Crystal & Symmetry & Method & Result \\
\hline
LaSH & P6$_{3}$/mmc, no. 194 & PBEsol & elastic constant C$_{13}$ 51.11 GPa; elastic constant C$_{33}$ 130.5 GPa; elastic constant C$_{44}$ 58.47 GPa; Poisson's ratio (Voigt–Reuss–Hill average) 0.229; isotropic aggregate V$_{P}$ 5.449 km s⁻¹; S-wave velocity of the polycrystalline material 3.229 km s⁻¹ \\
LuOH & R-3m, no. 166 & AM05 & elastic constant C$_{13}$ 70.20 GPa; elastic constant C$_{33}$ 187.6 GPa; elastic constant C$_{44}$ 66.44 GPa; Poisson's ratio (Voigt–Reuss–Hill average) 0.284; isotropic aggregate V$_{P}$ 4.738 km s⁻¹; S-wave velocity of the polycrystalline material 2.604 km s⁻¹ \\
RhNiZn$_{2}$ & P4/mmm, no. 123 & HSE06 & elastic constant C$_{13}$ 143.4 GPa; elastic constant C$_{33}$ 225.1 GPa; elastic constant C$_{44}$ 112.3 GPa; Poisson's ratio (Voigt–Reuss–Hill average) 0.303; isotropic aggregate V$_{P}$ 5.338 km s⁻¹; S-wave velocity of the polycrystalline material 2.838 km s⁻¹ \\
InGeSb2 & R-3m & PBEsol & elastic constant C$_{13}$ 53.12 GPa; elastic constant C$_{33}$ 80.54 GPa; elastic constant C$_{44}$ 38.99 GPa; Poisson's ratio (Voigt–Reuss–Hill average) 0.339; isotropic aggregate V$_{P}$ 3.615 km s⁻¹; S-wave velocity of the polycrystalline material 1.785 km s⁻¹ \\
MgZr2Zn & P4mm & PBEsol & elastic constant C$_{13}$ 62.66 GPa; elastic constant C$_{33}$ 118.3 GPa; elastic constant C$_{44}$ 53.78 GPa; Drude plasma energy ħω_p averaged over directions 3.952 eV; intraband plasma frequency ω$_{p}$ (E ∥ ab) 4.383 eV; intraband plasma frequency ω$_{p}$ (E ∥ c) 2.904 eV \\
ordered BeS$_{0.5}$Se$_{0.5}$ & I-42d, no. 122 & r2SCAN & elastic constant C$_{13}$ 58.77 GPa; elastic constant C$_{33}$ 148.6 GPa; elastic constant C$_{44}$ 78.01 GPa; Poisson's ratio (Voigt–Reuss–Hill average) 0.215; isotropic aggregate V$_{P}$ 7.119 km s⁻¹; S-wave velocity of the polycrystalline material 4.291 km s⁻¹ \\
V$_{2}$WIn & P4/mmm, no. 123 & r2SCAN & elastic constant C$_{13}$ 125.2 GPa; elastic constant C$_{33}$ 234.3 GPa; elastic constant C$_{44}$ 109.9 GPa; Poisson's ratio (Voigt–Reuss–Hill average) 0.288; isotropic aggregate V$_{P}$ 5.145 km s⁻¹; S-wave velocity of the polycrystalline material 2.808 km s⁻¹ \\
Y2ScAlO6 & R-3 & PBEsol & elastic constant C$_{13}$ 59.70 GPa; elastic constant C$_{33}$ 244.0 GPa; elastic constant C$_{44}$ 60.36 GPa; Poisson's ratio (Voigt–Reuss–Hill average) 0.281; isotropic aggregate V$_{P}$ 7.132 km s⁻¹; S-wave velocity of the polycrystalline material 3.935 km s⁻¹ \\
Y2In2AlN5 & R-3m & PBEsol & elastic constant C$_{13}$ 97.75 GPa; elastic constant C$_{33}$ 347.3 GPa; elastic constant C$_{44}$ 88.66 GPa; Poisson's ratio (Voigt–Reuss–Hill average) 0.289; isotropic aggregate V$_{P}$ 6.698 km s⁻¹; S-wave velocity of the polycrystalline material 3.648 km s⁻¹ \\
ordered MgGa$_{1.5}$Al$_{0.5}$O$_{4}$ & R3m, no. 160 & PBEsol & elastic constant C$_{13}$ 102.0 GPa; elastic constant C$_{33}$ 316.3 GPa; elastic constant C$_{44}$ 73.32 GPa; Poisson's ratio (Voigt–Reuss–Hill average) 0.296; isotropic aggregate V$_{P}$ 7.781 km s⁻¹; S-wave velocity of the polycrystalline material 4.188 km s⁻¹ \\
Au$_{3}$Zn & P4/mmm, no. 123 & vdW-DF-cx & elastic constant C$_{13}$ 154.8 GPa; elastic constant C$_{33}$ 155.1 GPa; elastic constant C$_{44}$ 54.86 GPa; Poisson's ratio (Voigt–Reuss–Hill average) 0.449; isotropic aggregate V$_{P}$ 3.253 km s⁻¹; S-wave velocity of the polycrystalline material 0.989 km s⁻¹ \\
Fe$_{6}$GaGe & P4/mmm, no. 123 & PBEsol & elastic constant C$_{13}$ 177.8 GPa; elastic constant C$_{33}$ 264.7 GPa; elastic constant C$_{44}$ 134.0 GPa; maximum atom-resolved spin moment 2.329 Bohr magnetons; Poisson's ratio (Voigt–Reuss–Hill average) 0.319; isotropic aggregate V$_{P}$ 6.122 km s⁻¹ \\